Simulation summary

DFT-PBEsol predicts that ordered Sr0.5Ca0.5TiO3 (Fm-3m, no. 225) has a formation energy of -3.22 eV/atom.
DFT-PBE predicts that BaNa2S2 (P-3m1) has a formation energy of -1.49 eV/atom.
WC gives ordered Sn0.6Si0.4 (Cm, no. 8) (remark: doubtful: it includes the strain energy of another functional's geometry) a formation energy of 0.10 eV/atom.
DFT-r2SCAN predicts that Al6NbTi (P4/mmm, no. 123) (remark: doubtful: it includes the strain energy of another functional's geometry) has a formation energy of -0.46 eV/atom.
DFT (LDA) predicts that Sn3CuAu2 (C2/m, no. 12) (remark: doubtful: it includes the strain energy of another functional's geometry) has a formation energy of -0.17 eV/atom.
TPSS gives RePtSe2Te2 (Pm, no. 6) (remark: doubtful: it includes the strain energy of another functional's geometry) a formation energy of -0.04 eV/atom.
DFT-PBEsol gives AgIn2Sn (R3m) a formation energy of 0.05 eV/atom.
r²SCAN+D3(BJ) predicts that CdSnO2 (P4/nmm, no. 129) (remark: doubtful: it includes the strain energy of another functional's geometry) has a formation energy of -1.17 eV/atom.
SevenNet-l3i5 (machine-learned potential) gives TiSiC2 (P3m1, no. 156) (P3m1 ordered phase, 38% dissimilar pairs) a formation energy of -0.15 eV/atom.
revPBE gives hexagonal InNi2 a formation energy of 0.03 eV/atom.
DFT-PBEsol predicts that VW2SiGe5 (Cm) has a formation energy of -0.16 eV/atom.
DFT-PBE predicts that W3Hf4 (Imm2, no. 44) has a formation energy of 0.32 eV/atom.
vdW-DF-cx predicts that V3Au2S6Te (P-62m, no. 189) has a formation energy of -0.87 eV/atom.
DFT-PBE predicts that Cd3CuNiP10 (R3m, no. 160) has a formation energy of -0.12 eV/atom.
DFT-PBEsol predicts that W3NbO8 (Cm, no. 8) has a formation energy of -2.01 eV/atom.
DFT-r2SCAN predicts that Pt6CoHf (P4/mmm, no. 123) (remark: doubtful: it includes the strain energy of another functional's geometry) has a formation energy of -0.62 eV/atom.
DFT-PBEsol gives CsZn4As3 (P4/mmm) a formation energy of -0.28 eV/atom.
PET-OMat-S (machine-learned potential) gives Hf2Ni (I4/mcm) a formation energy of -0.33 eV/atom.
SevenNet-l3i5 (machine-learned potential) predicts that Sn3MgO4 (Cm, no. 8) has a formation energy of -1.53 eV/atom.
DFT-PBE gives Mo2WSe6 (P3m1, no. 156) (remark: doubtful: it includes the strain energy of another functional's geometry) a formation energy of -0.61 eV/atom.
DFT-PBE predicts that ordered Ge0.4Si0.6C (R3m, no. 160) (remark: doubtful: it includes the strain energy of another functional's geometry) has a formation energy of 0.21 eV/atom.
vdW-DF-C09 gives CdZn5O6 (P3m1) a formation energy of -1.54 eV/atom.
DFT (LDA) predicts that Ge3S2Te (I4/mmm, no. 139) has a formation energy of -0.18 eV/atom.
DFT (LDA) gives AgMgBO3 (P63/mmc) (remark: doubtful: it includes the strain energy of another functional's geometry) a formation energy of -2.12 eV/atom.